When SiH2Cl2* → SiHCl2* + H* on Co/Si-terminated CoSi(100) with 3.4 preadsorbed CO per nm² (1.17 nm² of surface per periodic cell) is calculated with harmonic transition-state theory on r2SCAN+rVV10//rev-vdW-DF2 (remark: the same calculation in rev-vdW-DF2 missed its lab check on clean surfaces' barriers; the slab's lower magnetic state isn't used), the decadic logarithm of the forward rate coefficient in s⁻¹ at 200 °C is 10.2, the decadic logarithm of the forward rate coefficient in s⁻¹ at 300 °C is 10.7, the decadic logarithm of the forward rate coefficient in s⁻¹ at 400 °C is 11.1, the base-10 logarithm of the per-site reverse rate constant in s⁻¹ at 300 °C and unit coverages is 10.2 and the log10 of the reactive uptake coefficient at 300 °C, excluding site blocking by the layer is 0.0. When the CH3CH2OH* → CH3CH2O* + H* step on rhodium(111) carrying 2.5 preadsorbed N,N'-dimethylacetamidinate (Me-amd) ligands per nm² (1.57 nm² cell, Me-amd: N,N'-dimethylacetamidinate) is calculated with harmonic transition-state theory on rev-vdW-DF2 (remark: this method missed its lab check on clean surfaces' barriers), the decadic logarithm of the forward rate coefficient in s⁻¹ at 200 °C is 6.3, the decadic logarithm of the forward rate coefficient in s⁻¹ at 300 °C is 7.3, the decadic logarithm of the forward rate coefficient in s⁻¹ at 400 °C is 8.0 and the base-10 logarithm of the per-site reverse rate constant in s⁻¹ at 300 °C and unit coverages is 6.5. We ran harmonic transition-state theory on optB88-vdW//rev-vdW-DF2 on CHCCHCHC* dissociation into CHCHC* and CHC* on Ir(100) (remark: the same calculation in rev-vdW-DF2 missed its lab check on barriers) and found that its decadic logarithm of the forward rate coefficient in s⁻¹ at 200 °C is -3.1, its decadic logarithm of the forward rate coefficient in s⁻¹ at 300 °C is -0.2, its decadic logarithm of the forward rate coefficient in s⁻¹ at 400 °C is 1.9 and its base-10 logarithm of the per-site reverse rate constant in s⁻¹ at 300 °C and unit coverages is 1.9. When Al(CH3)F2* dissociation into AlF2* and CH3* on Mo(110) is calculated with harmonic transition-state theory on optB88-vdW//rev-vdW-DF2 (remark: the same calculation in rev-vdW-DF2 missed its lab check on barriers; no saddle, as the path falls straight to the products), the decadic logarithm of the forward rate coefficient in s⁻¹ at 200 °C is 8.8, the decadic logarithm of the forward rate coefficient in s⁻¹ at 300 °C is 9.3, the decadic logarithm of the forward rate coefficient in s⁻¹ at 400 °C is 9.6 and the base-10 logarithm of the per-site reverse rate constant in s⁻¹ at 300 °C and unit coverages is 7.8. When SiH_ads → H_ads + Si_ads on the (111) surface of platinum is calculated with harmonic transition-state theory on rev-vdW-DF2 (remark: this method missed its lab check on barriers), the decadic logarithm of the forward rate coefficient in s⁻¹ at 200 °C is 5.2, the decadic logarithm of the forward rate coefficient in s⁻¹ at 300 °C is 6.6, the decadic logarithm of the forward rate coefficient in s⁻¹ at 400 °C is 7.6 and the base-10 logarithm of the per-site reverse rate constant in s⁻¹ at 300 °C and unit coverages is 5.8. When bond scission in SiH3CH3* yielding SiH2CH3* + H* on Si-terminated TaSi2(10-12) after adsorption of an additional 11.8 Si atoms nm⁻² (1.53 nm² of surface per periodic cell) is calculated with harmonic transition-state theory on r2SCAN+rVV10//rev-vdW-DF2 (remark: the same calculation in rev-vdW-DF2 missed its lab check on clean surfaces' barriers), the decadic logarithm of the forward rate coefficient in s⁻¹ at 200 °C is 7.0, the decadic logarithm of the forward rate coefficient in s⁻¹ at 300 °C is 7.8, the decadic logarithm of the forward rate coefficient in s⁻¹ at 400 °C is 8.4, the base-10 logarithm of the per-site reverse rate constant in s⁻¹ at 300 °C and unit coverages is -3.6 and the log10 of the reaction probability per gas-surface collision at 300 °C is -4.0. When surface reaction W(CH3)6* → W(CH3)5* + CH3* over Si-terminated tetragonal WSi2(112) pre-covered by 7.2 H atoms per square nanometre (1.24 nm² of surface per periodic cell) is calculated with harmonic transition-state theory on optB88-vdW//rev-vdW-DF2 (remark: the same calculation in rev-vdW-DF2 missed its lab check on clean surfaces' barriers; may be too fast, as any rise to the separated fragments isn't counted), the decadic logarithm of the forward rate coefficient in s⁻¹ at 200 °C is 4.5, the decadic logarithm of the forward rate coefficient in s⁻¹ at 300 °C is 6.0 and the decadic logarithm of the forward rate coefficient in s⁻¹ at 400 °C is 7.1. When the reaction Si2Cl6* → SiCl2SiCl3* + Cl* on Si-terminated PtSi(011) (axes b < a < c) precovered with 3.8 CH2CHCH2 per nm² (1.58 nm² of surface per periodic cell) is calculated with harmonic transition-state theory on rev-vdW-DF2 (remark: this method missed its lab check on clean surfaces' barriers; the barrier may be too high, as the path starts above the reactants' lowest state; the barrier may be too low, as DFT didn't follow the whole path; may be too fast, as any rise to the separated fragments isn't counted), the decadic logarithm of the forward rate coefficient in s⁻¹ at 200 °C is 0.4, the decadic logarithm of the forward rate coefficient in s⁻¹ at 300 °C is 2.6, the decadic logarithm of the forward rate coefficient in s⁻¹ at 400 °C is 4.2 and the log10 of the reactive uptake coefficient at 300 °C, excluding site blocking by the layer is -9.5. When the reaction Co(CO)3(NO)* → Co(CO)3* + NO* on Si-terminated CoSi2(111) precovered with 5.4 CH3 per nm² (1.12 nm² cell) is calculated with harmonic transition-state theory on r2SCAN+rVV10//rev-vdW-DF2 (remark: the same calculation in rev-vdW-DF2 missed its lab check on clean surfaces' barriers; the surface itself rearranges; may be too fast, as any rise to the separated fragments isn't counted), the decadic logarithm of the forward rate coefficient in s⁻¹ at 200 °C is 9.4, the decadic logarithm of the forward rate coefficient in s⁻¹ at 300 °C is 10.0 and the decadic logarithm of the forward rate coefficient in s⁻¹ at 400 °C is 10.5. When CH2CHCHCH_ads → CHCHCHCH_ads + H_ads on aluminum-terminated Ni2Al3(10-11) is calculated with harmonic transition-state theory on RPBE//rev-vdW-DF2, the decadic logarithm of the forward rate coefficient in s⁻¹ at 200 °C is 0.9, the decadic logarithm of the forward rate coefficient in s⁻¹ at 300 °C is 3.2, the decadic logarithm of the forward rate coefficient in s⁻¹ at 400 °C is 4.7 and the base-10 logarithm of the per-site reverse rate constant in s⁻¹ at 300 °C and unit coverages is 4.5. We ran harmonic transition-state theory on RPBE//rev-vdW-DF2 on the reaction Ti(CH3CH(CH3)O)4* → Ti(CH3CH(CH3)O)3* + CH3CH(CH3)O* on Si-terminated C54-TiSi2(111) precovered with 4.4 I per nm² (1.82 nm² cell) (remark: the surface itself rearranges; the layer rearranges into a higher form than its reference, and a lower one may exist; only an estimate, as no saddle converged; may be too fast, as any rise to the separated fragments isn't counted; the reactant is unbound in this method, so this means little) and found that its decadic logarithm of the forward rate coefficient in s⁻¹ at 200 °C is -24.0, its decadic logarithm of the forward rate coefficient in s⁻¹ at 300 °C is -18.2 and its decadic logarithm of the forward rate coefficient in s⁻¹ at 400 °C is -14.2. We ran harmonic transition-state theory on r2SCAN+rVV10//rev-vdW-DF2 on the reaction SiCl3OH* → SiCl2OH* + Cl* on Si-terminated Mo3Si(110) precovered with 11.8 O per nm² (1.35 nm² cell) (remark: the same calculation in rev-vdW-DF2 missed its lab check on clean surfaces' barriers; the surface itself rearranges; it may split as it lands; the layer has a lower arrangement that the search missed) and found that its decadic logarithm of the forward rate coefficient in s⁻¹ at 200 °C is -0.2, its decadic logarithm of the forward rate coefficient in s⁻¹ at 300 °C is 2.1 and its decadic logarithm of the forward rate coefficient in s⁻¹ at 400 °C is 3.8. We ran harmonic transition-state theory on RPBE//rev-vdW-DF2 on the reaction AlH(acac)* → Al(acac)* + H* on Al-terminated NiAl(100) (acac: acetylacetonate) and found that its decadic logarithm of the forward rate coefficient in s⁻¹ at 200 °C is 6.7, its decadic logarithm of the forward rate coefficient in s⁻¹ at 300 °C is 7.9, its decadic logarithm of the forward rate coefficient in s⁻¹ at 400 °C is 8.8 and its base-10 logarithm of the per-site reverse rate constant in s⁻¹ at 300 °C and unit coverages is 9.9. We ran harmonic transition-state theory on rev-vdW-DF2 on the reaction SiH2Br* → SiH2* + Br* on Si-terminated HfSi(210) (axes b < c < a) (remark: this method missed its lab check on barriers) and found that its decadic logarithm of the forward rate coefficient in s⁻¹ at 200 °C is 8.7, its decadic logarithm of the forward rate coefficient in s⁻¹ at 300 °C is 9.4, its decadic logarithm of the forward rate coefficient in s⁻¹ at 400 °C is 9.9 and its base-10 logarithm of the per-site reverse rate constant in s⁻¹ at 300 °C and unit coverages is 6.5. When the reaction Ni(dmap)2* → Ni(CH3N(CH3)CH2C(CH3)O)(dmap)* + H* on Ni/Si-terminated NiSi(111) precovered with 7.8 Ni per nm² (1.54 nm² cell, dmap: 1-dimethylamino-2-propoxide) is calculated with harmonic transition-state theory on RPBE//rev-vdW-DF2 (remark: the barrier may be too high, as the path starts above the reactants' lowest state; may be too fast, as any rise to the separated fragments isn't counted), the decadic logarithm of the forward rate coefficient in s⁻¹ at 200 °C is 0.1, the decadic logarithm of the forward rate coefficient in s⁻¹ at 300 °C is 2.3, the decadic logarithm of the forward rate coefficient in s⁻¹ at 400 °C is 4.0 and the log10 of the reaction probability per gas-surface collision at 300 °C is -8.2. We ran harmonic transition-state theory on RPBE//rev-vdW-DF2 on the reaction Si(CH3)2(N(CH3)2)* → Si(CH3)(N(CH3)2)* + CH3* on W(110) and found that its decadic logarithm of the forward rate coefficient in s⁻¹ at 200 °C is 6.9, its decadic logarithm of the forward rate coefficient in s⁻¹ at 300 °C is 8.0, its decadic logarithm of the forward rate coefficient in s⁻¹ at 400 °C is 8.7 and its base-10 logarithm of the per-site reverse rate constant in s⁻¹ at 300 °C and unit coverages is 1.8. When the reaction SiCH3* → CH3* + Si* on Si-terminated NbSi2(10-12) precovered with 9.8 C per nm² (1.53 nm² cell) is calculated with harmonic transition-state theory on optB88-vdW//rev-vdW-DF2 (remark: the same calculation in rev-vdW-DF2 missed its lab check on clean surfaces' barriers; the surface itself rearranges; the layer rearranges into a lower form than its reference; the layer has a lower arrangement that the search missed; counts from the reactant's rearranged layer; the top may be too high, as its layer is in a higher form than the reactant's; the search may have missed a lower arrangement of the layer; may include a further rebuilding of the surface; the layer is metastable), the decadic logarithm of the forward rate coefficient in s⁻¹ at 200 °C is -5.4, the decadic logarithm of the forward rate coefficient in s⁻¹ at 300 °C is -2.3 and the decadic logarithm of the forward rate coefficient in s⁻¹ at 400 °C is -0.1. When CH3C(CH2)CH3* → CH3C(CH2)CH2* + H* on Al/Ru-terminated RuAl(110) is calculated with harmonic transition-state theory on rev-vdW-DF2 (remark: this method missed its lab check on barriers), the decadic logarithm of the forward rate coefficient in s⁻¹ at 200 °C is 10.1, the decadic logarithm of the forward rate coefficient in s⁻¹ at 300 °C is 10.6, the decadic logarithm of the forward rate coefficient in s⁻¹ at 400 °C is 11.0, the base-10 logarithm of the per-site reverse rate constant in s⁻¹ at 300 °C and unit coverages is 5.6 and the log10 of the reaction probability per gas-surface collision at 300 °C is 0.0. When the reaction AlCpI2* → AlI2* + (Cp)* on Al/Cu-terminated θ-CuAl2(101) is calculated with harmonic transition-state theory on r2SCAN+rVV10//rev-vdW-DF2 (remark: the same calculation in rev-vdW-DF2 missed its lab check on barriers), the decadic logarithm of the forward rate coefficient in s⁻¹ at 200 °C is 6.1, the decadic logarithm of the forward rate coefficient in s⁻¹ at 300 °C is 7.2, the decadic logarithm of the forward rate coefficient in s⁻¹ at 400 °C is 7.9, the base-10 logarithm of the per-site reverse rate constant in s⁻¹ at 300 °C and unit coverages is 9.0 and the log10 of the reaction probability per gas-surface collision at 300 °C is 0.0. When SiClI2_ads → SiI2_ads + Cl_ads on silicon-terminated Mo5Si3(110) is calculated with harmonic transition-state theory on r2SCAN+rVV10//rev-vdW-DF2 (remark: the same calculation in rev-vdW-DF2 missed its lab check on barriers), the decadic logarithm of the forward rate coefficient in s⁻¹ at 200 °C is 7.9, the decadic logarithm of the forward rate coefficient in s⁻¹ at 300 °C is 8.7, the decadic logarithm of the forward rate coefficient in s⁻¹ at 400 °C is 9.3 and the base-10 logarithm of the per-site reverse rate constant in s⁻¹ at 300 °C and unit coverages is 1.0. When the reaction Ru(Me-amd)2(CO)2* → Ru(CH3NC(CH3)NCH2)(Me-amd)(CO)2* + H* on Ru(10-15) precovered with 5.9 CO per nm² (1.69 nm² cell, Me-amd: N,N'-dimethylacetamidinate) is calculated with harmonic transition-state theory on RPBE//rev-vdW-DF2 (remark: may be too fast, as any rise to the separated fragments isn't counted; the reactant is unbound in this method, so this means little), the decadic logarithm of the forward rate coefficient in s⁻¹ at 200 °C is 6.7, the decadic logarithm of the forward rate coefficient in s⁻¹ at 300 °C is 7.9 and the decadic logarithm of the forward rate coefficient in s⁻¹ at 400 °C is 8.8. When the TaBr5* → TaBr4* + Br* step on Al-terminated Al3Ta(110) at a CH3CH(CH2)CH3 precoverage of 3.6 nm⁻² (1.4 nm² of surface per periodic cell) is calculated with harmonic transition-state theory on RPBE//rev-vdW-DF2 (remark: the layer rearranges into a higher form than its reference, and a lower one may exist; may be too fast, as any rise to the separated fragments isn't counted; the reactant is unbound in this method, so this means little), the decadic logarithm of the forward rate coefficient in s⁻¹ at 200 °C is 5.4, the decadic logarithm of the forward rate coefficient in s⁻¹ at 300 °C is 6.7 and the decadic logarithm of the forward rate coefficient in s⁻¹ at 400 °C is 7.6. When the reaction Sc(cyclo[CCHCHCHCH])(Me-amd)(Cp)* → Sc(Me-amd)(Cp)* + cyclo[CCHCHCHCH]* on Sc/Si-terminated ScSi(010) (axes c < a < b) (Me-amd: N,N'-dimethylacetamidinate) is calculated with harmonic transition-state theory on RPBE//rev-vdW-DF2 (remark: an adsorbate's ring lies on the surface, and has nearly left its metal; the saddle is mainly another motion than the bond's breaking), the decadic logarithm of the forward rate coefficient in s⁻¹ at 200 °C is 11.7, the decadic logarithm of the forward rate coefficient in s⁻¹ at 300 °C is 11.9 and the decadic logarithm of the forward rate coefficient in s⁻¹ at 400 °C is 12.1. When Co(CO)4* ⟶ Co(CO)3* + CO* on Al/Co-terminated CoAl(110) with a C2H5 areal density of 3.3 per nm² (0.91 nm² of surface per periodic cell) is calculated with harmonic transition-state theory on rev-vdW-DF2 (remark: this method missed its lab check on clean surfaces' barriers; it may split as it lands; the barrier may be too high, as the path starts above the reactants' lowest state; may be too fast, as any rise to the separated fragments isn't counted), the decadic logarithm of the forward rate coefficient in s⁻¹ at 200 °C is 2.8, the decadic logarithm of the forward rate coefficient in s⁻¹ at 300 °C is 4.5 and the decadic logarithm of the forward rate coefficient in s⁻¹ at 400 °C is 5.6. When the decomposition of surface-bound SiIOH to surface-bound OH and SiI on silicon-terminated tetragonal MoSi2(112) is calculated with harmonic transition-state theory on RPBE//rev-vdW-DF2, the decadic logarithm of the forward rate coefficient in s⁻¹ at 200 °C is 8.2, the decadic logarithm of the forward rate coefficient in s⁻¹ at 300 °C is 9.0 and the decadic logarithm of the forward rate coefficient in s⁻¹ at 400 °C is 9.5. When the reaction Al(C2H5)3* → Al(C2H5)2* + C2H5* on Al-terminated Al3Ti(110) precovered with 17.1 Al per nm² (1.4 nm² cell) is calculated with harmonic transition-state theory on rev-vdW-DF2 (remark: this method missed its lab check on clean surfaces' barriers; the surface itself rearranges; may be too fast, as any rise to the separated fragments isn't counted), the decadic logarithm of the forward rate coefficient in s⁻¹ at 200 °C is 10.8, the decadic logarithm of the forward rate coefficient in s⁻¹ at 300 °C is 11.1, the decadic logarithm of the forward rate coefficient in s⁻¹ at 400 °C is 11.4 and the log10 of the reaction probability per gas-surface collision at 300 °C is 0.0. We ran harmonic transition-state theory on r2SCAN+rVV10//rev-vdW-DF2 on the reaction Ni(cyclo[CCHCHCHCH])(Cp)* → Ni(Cp)* + cyclo[CCHCHCHCH]* on Ni(111) (remark: the same calculation in rev-vdW-DF2 missed its lab check on barriers; an adsorbate's ring lies on the surface, and has nearly left its metal; no saddle, and the path may rise further) and found that its decadic logarithm of the forward rate coefficient in s⁻¹ at 200 °C is 4.3, its decadic logarithm of the forward rate coefficient in s⁻¹ at 300 °C is 5.7 and its decadic logarithm of the forward rate coefficient in s⁻¹ at 400 °C is 6.7. When the reaction Ta(N(CH3)2)5(NH3)* → Ta(HN(CH3)2)(N(CH3)2)4(NH2)* on N-terminated ε-TaN(10-11) is calculated with harmonic transition-state theory on optB88-vdW//rev-vdW-DF2 (remark: the same calculation in rev-vdW-DF2 missed its lab check on barriers; further bonds break past the saddle), the decadic logarithm of the forward rate coefficient in s⁻¹ at 200 °C is 5.8, the decadic logarithm of the forward rate coefficient in s⁻¹ at 300 °C is 6.5, the decadic logarithm of the forward rate coefficient in s⁻¹ at 400 °C is 7.0 and the 300 °C reverse rate constant, log10(k/s⁻¹) is -2.5. We ran harmonic transition-state theory on RPBE//rev-vdW-DF2 on the reaction CH2CH* → C2H2* + H* on Al-terminated D023-ZrAl3(110) and found that its decadic logarithm of the forward rate coefficient in s⁻¹ at 200 °C is 2.3, its decadic logarithm of the forward rate coefficient in s⁻¹ at 300 °C is 4.1, its decadic logarithm of the forward rate coefficient in s⁻¹ at 400 °C is 5.4 and its base-10 logarithm of the per-site reverse rate constant in s⁻¹ at 300 °C and unit coverages is 4.4. When HCO* dissociating to CH* + O* on Al/Cu-terminated η2-CuAl(001) (b < c < a) is calculated with harmonic transition-state theory on rev-vdW-DF2 (remark: this method missed its lab check on barriers), the decadic logarithm of the forward rate coefficient in s⁻¹ at 200 °C is 6.6, the decadic logarithm of the forward rate coefficient in s⁻¹ at 300 °C is 7.7, the decadic logarithm of the forward rate coefficient in s⁻¹ at 400 °C is 8.4 and the base-10 logarithm of the per-site reverse rate constant in s⁻¹ at 300 °C and unit coverages is -0.9. When the reaction Hf(CH3O)(MeCp)(CH3)* → Hf(CH3O)(CH3)* + (MeCp)* on Hf/N-terminated HfN(100) is calculated with harmonic transition-state theory on r2SCAN+rVV10//rev-vdW-DF2 (remark: the same calculation in rev-vdW-DF2 missed its lab check on barriers), the decadic logarithm of the forward rate coefficient in s⁻¹ at 200 °C is -2.6, the decadic logarithm of the forward rate coefficient in s⁻¹ at 300 °C is 0.0, the decadic logarithm of the forward rate coefficient in s⁻¹ at 400 °C is 1.9 and the base-10 logarithm of the per-site reverse rate constant in s⁻¹ at 300 °C and unit coverages is 4.0.